Formula	Symmetry	Case	Theory	Remark	Result
aqueous Si(OH)3-OSi(OH)F2 + OH⁻ reaction (Si–O cleavage, SiO2 cluster model)	-	3 further explicit waters, etchant at 1 mol/L, associative path	ωB97M-V/SMD//B3LYP-D4	this method missed its lab check	free energy of activation ΔG_act (25 °C, max. rise from reactants or any prior minimum) 69.7 kJ mol⁻¹; base-10 logarithm of the per-bond Eyring rate in s⁻¹ at 25 °C and an etchant concentration of 1 mol L⁻¹ 0.6; log_10 of the second-order transition-state theory rate constant per bond in M⁻¹ s⁻¹ (25 °C, dilute limit) 9.6
tetragonal (P42/nmc) HfO2 with Cd on 6.25% of the cation sites and compensating vacancies on 3.12% of the O sites	-	stress-free, one quasi-random Hf30Cd2O62 cell	DFT (PBEsol)	the same calculation in r2SCAN+rVV10 missed its lab check; the tetragonal cell is distorted, and is tetragonal only on average	energy relative to the polar o-phase (Pca2_1) 4.8 meV per formula unit
Cd2Ca	Imma	r2SCAN structure, axes a < b < c	r2SCAN + Boltzmann transport with a constant mean free path	this method missed its lab check; the bands' parts of the mean Hall coefficient nearly cancel, so unequal scattering could change even its sign	apparent charge-carrier density from the modulus of the mean Hall constant at 295 K 57.8 ×10²² cm⁻³; Hall mobility per nm of mean free path at 295 K 0.0726 cm²/Vs
vacuum-separated HfO2 (010) slab containing 6 cation layers and constructed from the monoclinic structure (space group P21/c)	-	at -3% biaxial strain, bare	r2SCAN+rVV10	not checked against measurements; the k-mesh can miss a band edge	ionization energy averaged over both surfaces 8.54 eV; E_vac − E_CBM averaged over both faces 4.19 eV; calculated bandgap (counting any surface states) 4.35 eV
amorphous In-Ga-Zn oxide (In:Ga:Zn = 3:1:2)	-	O atom (bonded to 3 In and 1 Zn; 3.65 Å from the defect) at an O vacancy (charge +2; the missing O was bonded to 3 In and 1 Zn; nearest metals In at 2.4 Å, In at 2.4 Å, In at 2.4 Å, Zn at 2.9 Å and In at 3.2 Å)	HSE06 on r2SCAN geometries	such values missed their lab check; a learned potential made the glass	¹⁷O quadrupolar coupling constant C_Q 3.04 MHz
gas-phase reaction VBr2 → VBr + Br	-	-	a collision-limit estimate on r2SCAN-D4//PBE0-D3(BJ)	not checked against measurements	upper limit of log10 k∞ (k∞ in s⁻¹) at 200 °C -27.1; upper limit of log10 k∞ (k∞ in s⁻¹) at 300 °C -19.5; upper limit of log10 k∞ (k∞ in s⁻¹) at 400 °C -14.1
wurtzite AlN alloyed with Mg and Si at 16.7% and 16.7% of the cation sites, respectively	-	(0001) film at -3% biaxial strain, one quasi-random Al32Mg8Si8N48 cell, single domain	r2SCAN+rVV10	not checked against measurements	e33 0.93 C/m2; e31 -0.76 C/m2; e15 -0.54 C/m2; clamped-film piezoelectric coefficient e31,f -1.00 C/m2
the gas-phase reaction GaF3(PH3) → GaF3 + PH3	-	-	PBE0-D3(BJ)	this method missed its lab check	BDE at 298 K 88.1 kJ mol⁻¹; entropy change of the reaction at 298 K and 1 bar 131 J/(mol K)
F-modified Cu(111) (1.5 F nm⁻² added to the bare surface)	-	recoil ejection of Cu from the surface, kick along the outward normal to the Cu atom, which has 9 Cu-Cu and 1 Cu-F bonds to the surface and lies 1.40 Å below the highest atom, 0.66 nm² cell at 0 K, one trajectory after a recoil of 5.706 eV	r2SCAN molecular dynamics	may be off, as the trajectory didn't conserve energy well	rise in potential energy 13.99 fs into the simulation 0.54 eV; rise in potential energy 25.69 fs into the simulation 0.88 eV; rise in potential energy 40.74 fs into the simulation 1.58 eV; rise in potential energy 57.29 fs into the simulation 2.69 eV; rise in potential energy 76.2 fs into the simulation 3.48 eV; rise in potential energy 95.81 fs into the simulation 4.02 eV
In-Ga-Zn oxide (amorphous, 3:2:1 metal atomic ratio)	-	Ga atom (bonded to 4 O at 1.84 to 1.89 Å), defect-free, quenched sample 1	DFT (r2SCAN)	such values missed their lab check; a learned potential made the glass	⁷¹Ga quadrupolar coupling constant C_Q 19.6 MHz; asymmetry parameter η of the electric field gradient tensor 0.34
[Cu(H2O)6]²⁺ + F⁻ = [CuF(H2O)5]⁺ + H2O in aqueous solution	-	-	ωB97M-V/SMD//B3LYP-D4 with no outer waters	this method missed its lab check; the method's mean absolute error on like measurements is 8.1 log units	log stability constant (log₁₀ K) at 25 °C 16.1; standard reaction Gibbs energy at 25 °C -91.9 kJ mol⁻¹
low-density amorphous InGaZnO4 (5.24 g/cm³) with one O atom replaced by N	-	at an O site originally bonded to Ga at 1.91 Å, Zn at 1.95 Å, In at 2.17 Å	DFT (r2SCAN)	a learned potential made the glass; not checked against measurements, and a related check on crystals missed; a single hole may be bound too weakly; one site in one model	charge-state transition level (0/-) under the CBM 0.78 eV; charge-state transition level (0/-) referenced to the VBM 0.72 eV